Ru3Ir3Co (R3m), (11-20) surface, 6.7 Å thick layer | DFT (r2SCAN) (remark: doubtful) | average DOS within approximately ±0.2 eV of the Fermi level: 1.073 states/eV per atom | spin polarisation in the vicinity of the Fermi level: -9.90 % | maximum spin magnetic moment on a single atom: 2.138 μB
Rh2PdSn (I4/mmm), (100) surface, 8.1 Å film | DFT (PBEsol) | average DOS within approximately ±0.2 eV of the Fermi level: 1.212 states/eV per atom
NiAgCu2 (R3m), (11-20) surface, 7.9 Å thick layer | DFT (r2SCAN) | average DOS within approximately ±0.2 eV of the Fermi level: 0.483 states/eV per atom | spin polarisation in the vicinity of the Fermi level: -25.63 % | maximum spin magnetic moment on a single atom: 0.749 μB
TiRuRhAl (F-43m), (110) surface, 10.6 Å film | optB88-vdW | average DOS within approximately ±0.2 eV of the Fermi level: 0.515 states/eV per atom